Computed values

* Gd2Co2AlAs in P4mm: WC net magnetization 2.5 μB/atom